Si(111), each top Si atom capped by one H, after adsorption of 5.2 HF nm⁻², simulation cell with a 1.15 nm² cross-section parallel to the surface
functional: r2SCAN+rVV10
remark: a rebuilt layer, which a real surface needn't reach; this method missed its lab check on level shifts
vacuum level shift relative to the unmodified surface, referenced to the electrostatic potential deep in the slab: 0.81 eV

hydroxylated rutile SnO2(110), with 4.7 terminal OH and 4.7 bridging OH per nm², after adsorbing 6.2 HCl per nm², 1.29 nm² cell
functional: r2SCAN+rVV10
remark: sensitive to the slab's thickness
vacuum level shift relative to the unmodified surface, referenced to the electrostatic potential deep in the slab: 1.15 eV

initially bare α-quartz SiO2(0001), closed by siloxane bridges, after replacing 2.8 O per nm² by 2 F each, 1.44 nm² cell
functional: r2SCAN+rVV10
remark: a rebuilt layer, which a real surface needn't reach
vacuum level shift relative to the unmodified surface, referenced to the electrostatic potential deep in the slab: 0.38 eV

HfO2 (amorphous, initially bare) after O → S substitution at 5.0 nm⁻², simulation cell with a 1.20 nm² cross-section parallel to the surface
functional: HSE06//r2SCAN+rVV10
remark: a rebuilt layer, which a real surface needn't reach; one patch of a glass that a learned potential made
vacuum level shift relative to the unmodified surface, referenced to the electrostatic potential deep in the slab: 0.93 eV

4H-SiC(0001), with one H on each top Si atom, after adsorbing 12.2 H per nm², 0.98 nm² cell
functional: HSE06//r2SCAN+rVV10
remark: a rebuilt layer, which a real surface needn't reach; on the hexagonally stacked one of this polytype's two terraces; r2SCAN+rVV10 missed its lab check on level shifts
vacuum level shift relative to the unmodified surface, referenced to the electrostatic potential deep in the slab: -0.31 eV

initially unpassivated, dimerized germanium (100) in the buckled p(2×2) structure, after taking up 3.1 HBr per nm² by adsorption, simulation cell with a 1.28 nm² cross-section parallel to the surface
functional: HSE06//r2SCAN+rVV10
remark: r2SCAN+rVV10 missed its lab check on level shifts
vacuum level shift relative to the unmodified surface, referenced to the electrostatic potential deep in the slab: 0.83 eV

AlN(10-10), with one NH2 on each top Al and one H on each top N, after adsorbing 8.6 HF per nm², simulation cell with a 0.93 nm² cross-section parallel to the surface
functional: r2SCAN+rVV10
remark: a rebuilt layer, which a real surface needn't reach
vacuum level shift relative to the unmodified surface, referenced to the electrostatic potential deep in the slab: -0.21 eV

HCl-covered GaN(10-10) (9.1 HCl/nm², initially bare), simulation cell with a 0.99 nm² cross-section parallel to the surface
functional: RPBE//r2SCAN+rVV10
remark: a rebuilt layer, which a real surface needn't reach
vacuum level shift relative to the unmodified surface, referenced to the electrostatic potential deep in the slab: 2.45 eV